optB86b-vdW predicts that Sr4Te3 in R-3m has a net spin moment of 0.00 μB per atom.